Computed values

| Formula | Symmetry | System | Theory | Remark | Result |
|---|---|---|---|---|---|
| SeOF₃ + F⁺ + 2e⁻ channel in the electron ionization of gas-phase SeOF₄ | - | - | PBE0-D3(BJ)//ωB97X-D3(BJ) | not checked against measurements | thermochemical reaction threshold ΔE(0 K) 20.31 eV |
| MeOH adsorbed on fluorinated monoclinic HfO2(001), with 7.6 bridging F per nm² | - | molecularly adsorbed at 0.95 per nm² | HSE06-D3//r2SCAN+rVV10 | not checked against measurements; one of several forms of this termination; the surface is metastable, as it has a lower form | E_slab+ads − E_slab − E_ads,free -1.43 eV |
| amorphous Al2O3 on amorphous InGa3Zn2O8 | - | O atom (bonded to 1 H at 0.96 Å, 1 Ga at 1.95 Å and 1 Zn at 2.06 Å; bonded to the added H; 1.6 Å into the amorphous InGa3Zn2O8 from the interface) at an O vacancy with added 2 H (charge +2; 0.9 Å into the amorphous InGa3Zn2O8 from the interface) in a stack | HSE06 ΔSCF | atoms' shifts narrowly missed their lab check; one small model of the interface; includes a wider rearrangement of the stack | O 1s binding energy shift with respect to the same atom without the defect 1.99 eV |
| bare TiN(100) | - | ordered monolayer of the thiol C12H26S (R-SH → RS* + ½ H2, R = dodecyl), 3.2 molecules per nm², 2 per cell | rev-vdW-DF2 | this kind of calculation missed its lab check; such changes were mostly too negative | work function difference (coated minus uncoated) 0.84 eV |
| HfI₄ adsorbed on the clean Mo(110) surface | - | molecularly adsorbed at 0.89 per nm² | r2SCAN+rVV10 | this method missed its lab check; partly dissociated, with a bond stretched by over 18% | E_slab+ads − E_slab − E_ads,free -5.70 eV |
| an O vacancy near the interface of amorphous SiO2 on amorphous InGaZnO4 (model 2) | - | 2.1 Å into the amorphous InGaZnO4 from interface 2 | HSE06 | one site in one model; one charge is only metastable; the glass itself may hold the carrier; a lower structure may be missing; this method missed its lab check | ε(+2/0) − E_VBM, a-InGaZnO₄ 3.41 eV |
| rutile SnO2 | P42/mnm | Ca on Sn's site, charge -2, no free-carrier scattering, 1e20 defects/cm³, averaged over directions | HSE06 (partly with r2SCAN force constants) + T-matrix and Boltzmann transport | the same calculation in r2SCAN missed its lab check on dopants that give free carriers; the defect's scattering is probably a little low | lattice thermal conductivity κL at 300 K for a boundary mean free path of 20 nm 10.5 W/m-K; lattice thermal conductivity κL at 300 K for a boundary mean free path of 100 nm 19.2 W/m-K; lattice thermal conductivity κL at 300 K for a boundary mean free path of 1000 nm 30.0 W/m-K |
| H₂(ads) → 2 H(ads) on mixed-terminated (Ni/Si) NiSi(111) | - | - | optB88-vdW//rev-vdW-DF2 | not checked against measurements | reaction energy with each species adsorbed separately -1.15 eV |